Calculated properties

Calculations on Mn_Ti in trigonal titanium disilicide (TiSi2) (P3212) (1/9 substitution) with HISS yield a density of states within about 0.4 eV of the Fermi level of 0.261 states/eV per atom.
Calculations on Al_Fe (site 1 of 4) in trigonal Fe2Co3 (P3m1) (with 25% aluminum) with PBEsol (remark: doubtful) yield a density of states within about 0.4 eV of the Fermi level of 1.263 states/eV per atom, a spin polarisation near the Fermi level of -7.75 %, a net spin moment of the cell of 5.865 μB and a largest spin moment on one atom of 1.613 μB.
With HSE06, we obtain for Sc substituting for Ni in Ni2B (I4/mcm) (1 in 16) a density of states within about 0.4 eV of the Fermi level of 0.332 states/eV per atom.
With r2SCAN, we obtain for Cl substituting for O in Ca3ZnO (R-3m) (1 in 7) a density of states within about 0.4 eV of the Fermi level of 0.558 states/eV per atom.
Calculations on Mn_Pt (site 3 of 3) in tetragonal Fe4Pt5Ni (P4/mmm) (with 20% manganese) with BLYP yield a density of states within about 0.4 eV of the Fermi level of 1.022 states/eV per atom, a spin polarisation near the Fermi level of -24.94 %, a net spin moment of the cell of 16.81 μB and a largest spin moment on one atom of 3.226 μB.
With r2SCAN+D3(BJ), we obtain for gamma-Nb4N3 (I4/mmm) a density of states within about 0.4 eV of the Fermi level of 0.371 states/eV per atom.
Calculations on Pt_Ga in cubic MnGa4 (Im-3m) (1/32 substitution) with r2SCAN yield a density of states within about 0.4 eV of the Fermi level of 0.285 states/eV per atom, a net spin moment of the cell of 0.001 μB and a largest spin moment on one atom of 2.072 μB.
Calculations on tetragonal CsAgCl3 (I4/mmm) with v2-sregTM (remark: doubtful) yield a density of states within about 0.4 eV of the Fermi level of 0.234 states/eV per atom.
Calculations on ScCo4Al3 (P4/mmm) with HSE06 yield a density of states within about 0.4 eV of the Fermi level of 0.235 states/eV per atom.
With LDA, we obtain for tetragonal MgWRh6 (P4/mmm) a density of states within about 0.4 eV of the Fermi level of 0.868 states/eV per atom.
Calculations on Ag_Mg in tetragonal MgHfAl2 (P4/mmm) (1/8 substitution) with OFR2 yield a density of states within about 0.4 eV of the Fermi level of 0.313 states/eV per atom.
With LDA, we obtain for trigonal HfTaS2Te2 (P3m1) a density of states within about 0.4 eV of the Fermi level of 0.474 states/eV per atom.
Calculations on Zr substituting for Sr in SrY3Zn4 (P4/mmm) (1 in 4) with PBEsol yield a density of states within about 0.4 eV of the Fermi level of 0.823 states/eV per atom.
With HSE06, we obtain for Pb_Ge (site 1 of 3) in tetragonal La2Cu3GaGe4 (P-4m2) (1/16 substitution) a density of states within about 0.4 eV of the Fermi level of 0.186 states/eV per atom.
Calculations on neutral Vac_Si (6-fold site) in monoclinic LaRhSi2 (P21/m) (32 atoms/cell) with HSEsol yield a density of states within about 0.4 eV of the Fermi level of 0.331 states/eV per atom.
With mBEEF, we obtain for Hg substituting for In (10-fold site) in Zn2In3 (P63/mmc) (1 in 18) a density of states within about 0.4 eV of the Fermi level of 0.356 states/eV per atom.
Calculations on neutral Vac_I (site 3 of 3) in triclinic CuI3 (P-1) (32 atoms/cell) with r2SCAN yield a density of states within about 0.4 eV of the Fermi level of 0.632 states/eV per atom.
Calculations on monoclinic Sc2Cu4Ni2Ge (C2/m) with PBEsol yield a density of states within about 0.4 eV of the Fermi level of 0.519 states/eV per atom and an energy of mixing from Sc2Ni6Ge and Sc2Cu6Ge in the C2/m structure of -20.64 meV/atom.
With HSE06, we obtain for monoclinic TaNb2MoGe8 (Pm) a density of states within about 0.4 eV of the Fermi level of 0.364 states/eV per atom.
Calculations on neutral Vac_Mg (site 1 of 3) in tetragonal Mg3ZrIr4 (P4/mmm) (32 atoms/cell) with HSE06 yield a density of states within about 0.4 eV of the Fermi level of 0.336 states/eV per atom.
Calculations on tetragonal Pt12PdIn3 (P4/mmm) with mBEEF yield a density of states within about 0.4 eV of the Fermi level of 0.810 states/eV per atom.
Calculations on tetragonal MgHf4Zr5 (P4/mmm) with r2SCAN+SOC yield a density of states within about 0.4 eV of the Fermi level of 1.191 states/eV per atom.
Calculations on tetragonal TiNiAl5 (P4/mmm) with LDA yield a density of states within about 0.4 eV of the Fermi level of 0.492 states/eV per atom.
Calculations on Pd_Ni (next to 6 Pr and 3 Zn) in hexagonal PrNiZn (P-62m) (with 16.7% palladium) with LDA (VWN) yield a density of states within about 0.4 eV of the Fermi level of 2.976 states/eV per atom, a spin polarisation near the Fermi level of 74.19 %, a net spin moment of the cell of 12.55 μB and a largest spin moment on one atom of 1.943 μB.